Calculated properties

| crystal | space group | case | theory | remark | result | expt. |
|---|---|---|---|---|---|---|
| Ga₃AlP₂Sb₂ | Cmm2, no. 35 | - | r2SCAN50 | - | calculated band gap 2.90 eV | - |
| NbRh₂Al | P4/mmm, no. 123 | - | r2SCAN+rVV10+SOC | - | DOS within ~0.2 eV of E_F 0.506 states/eV per atom; Fermi-surface average of v_F 6.033 10⁵ m/s | - |
| wurtzite beryllium oxide | - | at a pressure of 2 GPa | AK13 | - | calculated band gap 9.53 eV | BeO (P63mc) at ambient pressure: band gap 10.6 eV |
| Be₂PN₃ | Cmc2₁, no. 36 | +1.5% [001] uniaxial strain, lateral dimensions fixed | DFT (r2SCAN) | - | lowest optical-branch frequency at the BZ center (negative for an imaginary mode) 329.7 cm⁻¹; mean electronic dielectric constant ε_∞ 4.364; orientationally averaged refractive index in the long-wavelength limit 2.089 | - |
| Ti7MnGe4 | C2/m | - | DFT (PBEsol) | - | mean bond length at the Mn site for 9-fold coordination 2.603 Å; mean bond length at the Ti site for 9-fold coordination 2.754 Å | - |
| ZrGeS₃Te | P3m1, no. 156 | keeping the ZrSnS₃Te lattice | rVV10 | - | DOS within ~0.2 eV of E_F 0.214 states/eV per atom | - |
| lithium nickel oxide (LiNiO₂) | P2₁/c, no. 14 | - | optB86b-vdW | - | net magnetization 0.25 μB/atom | - |
| In₄Al₂AsBi₅ | P3m1, no. 156 | - | HSE12s | - | calculated band gap 0.00 eV | - |
| α-carbon monoxide | P2₁3, no. 198 | at a pressure of 1 GPa | RS-DDH | - | calculated band gap 11.31 eV | - |
| In₂Al₂N₃P | C2, no. 5 | - | PET-OMAD-S (machine-learned potential) | - | heat of formation -0.53 eV per atom | - |
| Sr₂AlO₃H | I4mm, no. 107 | under biaxial strain of +3% in the (110) plane | r2SCAN+rVV10 | - | ΔE vs. the undeformed cell 16.77 meV atom⁻¹; average of the two in-plane principal stresses (tension taken as positive) 6.508 GPa | - |
| Na₂RuI₆ | R3̄, no. 148 | - | HISS | - | net magnetization 0.22 μB/atom | - |
| TiZn₅ | Cmmm, no. 65 | keeping the HfZn₅ lattice | DFT (PBEsol) | - | lowest optical-branch frequency at the BZ center (negative for an imaginary mode) 96.93 cm⁻¹ | - |
| Na₂MgZrS₄ | P2/m, no. 10 | - | DFT (r2SCAN) | - | harmonic mean of the directional hole effective masses 0.703 m_0 | - |
| indium monoselenide (InSe) | F4̄3m, no. 216 | - | r2SCAN+D3(BJ) | - | mean atomic volume 34.0 Å3/atom | - |
| Au₂RuBr₆ | R3̄, no. 148 | - | r2SCAN+rVV10 | - | mean atomic volume 25.7 Å3/atom | - |
| Co4Ti3Fe | Im-3m | - | DFT (PBEsol) | - | heat of formation -0.29 eV per atom | - |
| CsRbPb₂STe₂ | Cm, no. 8 | - | DFT (r2SCAN) | - | mean electronic dielectric constant ε_∞ 6.098; orientationally averaged refractive index in the long-wavelength limit 2.469 | - |
| Y₂AuCu | P4/mmm, no. 123 | - | r2SCAN+D3(BJ)-ATM | - | DOS within ~0.2 eV of E_F 0.546 states/eV per atom; Fermi-surface average of v_F 5.777 10⁵ m/s; polarization-averaged intraband plasma energy 5.042 eV; in-plane Drude plasma frequency 4.847 eV; Drude plasma frequency for light polarized along c 5.411 eV; directionally averaged resistivity–mean free path product 12.55 10⁻¹⁶ Ω m² | - |
| Ti2TaGe | Fm-3m | on the lattice of Ti2TaSn | DFT (PBEsol) | - | resistivity ρ at 300 K 48.6 μΩ·cm | - |
| TaMoCN | P3̄m1, no. 164 | - | DFT (PBEsol) | - | resistivity ρ at 300 K 25.6 μΩ·cm | - |
| LaLu3O4F4 | Imm2 | - | SevenNet-0 (machine-learned potential) | - | mean atomic volume 13.6 Å3/atom | - |
| Ta₃W₅ | P4/mmm, no. 123 | - | MACE-MPA-0 (machine-learned potential) | - | mean atomic volume 16.8 Å3/atom | - |
| Ga4NP2Sb | Pmm2 | - | DFT (r2SCAN) | without LO-TO splitting | highest optical phonon frequency at Γ 432 cm⁻¹ | - |
| TiPtZnIn | F4̄3m, no. 216 | keeping the TiNiZnIn lattice | optB88-vdW | - | Fermi-surface average of v_F 3.555 10⁵ m/s | - |
| GaB2NP2 | P3m1 | - | TASK | - | harmonic mean of the directional hole effective masses 0.331 m_0 | - |
| Mg₃HgS₄ | P4̄3m, no. 215 | - | PBEsol+D3(BJ) | doubtful | harmonic mean of the directional hole effective masses 0.527 m_0 | - |
| K₂CaH₃F | Immm, no. 71 | - | DD-r2SCANH | - | calculated band gap 6.41 eV | - |
| Ca2Rh2Mg | Immm | - | DFT (r2SCAN) | - | DOS within ~0.2 eV of E_F 0.449 states/eV per atom | - |
| B₇P₂Bi₃Sb₂ | R3m, no. 160 | at a pressure of 2.5 GPa | SevenNet-l3i5 (machine-learned potential) | - | lowest optical-branch frequency at the BZ center (negative for an imaginary mode) 37.23 cm⁻¹ | - |
| KLiMgS₂ | I4̄m2, no. 119 | - | DFT (PBEsol) | - | elastic stiffness coefficient c13 11.79 GPa; elastic stiffness coefficient c33 45.37 GPa; elastic stiffness coefficient c44 3.38 GPa; Voigt-Reuss-Hill Poisson ratio ν_VRH 0.317 | - |
| W2SiGe | P2/m | - | DFT (r2SCAN) | - | heat of formation 0.41 eV per atom | - |